Calculated properties

Q: What does r2SCAN+rVV10 give for rhombohedral Na₂YGaCl₆ (space group R3, no. 146)?
A: The avg. Bader charge (Na) is 0.88 e, the avg. Bader charge (Y) is 2.18 e, the avg. Bader charge (Ga) is 0.77 e and the avg. Bader charge (Cl) is -0.79 e.

Q: What does r2SCAN meta-GGA give for orthorhombic CaRhSb (space group Pnma, no. 62)?
A: The avg. Bader charge (Ca) is 1.38 e, the avg. Bader charge (Rh) is -0.99 e and the avg. Bader charge (Sb) is -0.39 e.